reaction MoO(PhEt)* → MoO* + PhEt* on Mo(110), PhEt: ethylbenzene / harmonic transition-state theory on optB88-vdW//rev-vdW-DF2 (remark: the same calculation in rev-vdW-DF2 missed its lab check on barriers; an adsorbate's ring lies on the surface, and has nearly left its metal; the saddle has no imaginary mode on a rigid slab) / base-10 logarithm of the forward reaction rate constant in s⁻¹ at 200 °C: 6.3 / base-10 logarithm of the forward reaction rate constant in s⁻¹ at 300 °C: 7.4 / base-10 logarithm of the forward reaction rate constant in s⁻¹ at 400 °C: 8.2
monoclinic gallium(III) oxide, vanadium-for-gallium substitution, charge 0, spin 1, on the Ga site with 6 O at a mean 2.00 Å, about Cs symmetry, nucleus: Ga with 4 O at 1.83 to 1.86 Å, 3.33 Å from the atom with the most spin, mean of 2 alike / HSE06 (remark: the isotropic part lacks core polarization) / isotropic hf interaction constant a of ⁶⁹Ga: 19.4 MHz / axial hyperfine coupling constant b of ⁶⁹Ga (with A∥ = a + 2b): 1.00 MHz
an extra Mo atom in hydrogenated amorphous silicon carbonitride (SiCN:H) with 21% H, Fermi level at mid-gap / PBEsol on r2SCAN geometries (remark: not checked against measurements; the glass is a bond-switching model; no lower charge was tried; the guest binds to a flaw of the glass in some cells) / equilibrium charge state: 0.00 e
α-PbO2-type TiO2 with 1 Be and 2 Sb both substituting for Ti per 16 formula units, energetically preferred among sampled configurations, mechanically free, P1 structure / HSE06 on r2SCAN+rVV10 geometries (remark: not checked against measurements; the α-PbO2-type cell is partly reconstructed; the α-PbO2-type cell's phonons weren't tested) / calculated energy band gap: 4.12 eV
ZnEt2 adsorbed on fluorinated rutile GeO2(110), with 5.6 terminal F and 5.6 bridging F per nm², molecular adsorption, coverage 0.93 nm⁻² / r2SCAN+rVV10 (remark: the gap nearly closes, so it's sensitive to the cell and method) / adsorbate net charge from Bader analysis: 0.89 e / shift in the local vacuum level above the surface upon adsorption: -2.41 eV / magnitude of the net Hirshfeld spin moment on the adsorbate: 1.00 μ_B
F-atom adlayer on CoSi2(110) (Co/Si-terminated), θ_F = 9.9 atoms/nm² / rev-vdW-DF2 (remark: this method missed its lab check on pure metals; the layer reconstructs the surface, and other reconstructions may be lower; metastable, as a structure with a displaced host atom lies lower) / average F adsorption energy referenced to gaseous HF less half a H2 molecule, negative if exothermic: -1.04 eV
Al,W co-doped antipolar orthorhombic Pbca Hf0.5Zr0.5O2 with 12.5% Al and 6.25% W on the cation sites, 0 GPa, Hf13Zr13Al4W2O64 quasirandom supercell, single configuration / PBEsol (remark: not checked against measurements) / pseudocubic short-axis length: 4.959 angstrom / middle pseudocubic lattice parameter: 5.014 angstrom / length of the longest pseudocubic cell edge: 5.182 angstrom
non-crystalline In-Ga oxide of metal composition In:Ga = 1:2, O atom (bonded to 1 In and 2 Ga; to 2 In and 2 Ga without the defect; 3.15 Å from the defect) at interstitial H (charge +1; as a hydroxyl; nearest metals Ga at 2.4 Å, Ga at 2.5 Å, In at 3.0 Å, Ga at 3.2 Å and Ga at 3.3 Å) / r²SCAN (remark: such values missed their lab check; a learned potential made the glass; includes a lasting rearrangement of the glass) / ¹⁷O quadrupole coupling constant (C_Q): 4.43 MHz / asymmetry parameter η of the electric field gradient tensor: 0.43